Calculated properties

According to r2SCAN+rVV10, a surface O atom (bonded to H and Si, and to Hf of the adsorbate; level with the adsorbate-free surface's top heavy atom) beside the adsorbed product of the step O-HfCl3* + N2H4 → O-HfCl2(NHNH2)* + HCl (earlier: HfCl4 binds at O-H and loses Cl as HCl) on hydroxylated α-cristobalite SiO2(101) (single silanols, 4.9 OH/nm²) (coverage 0.61 × 10¹⁴ cm⁻²) (remark: the product may have lower forms) has a length of the O–H bond of 0.97 angstrom, a length of the O–Si bond of 1.67 angstrom and a surface–adsorbate O–Hf bond length of 2.39 angstrom.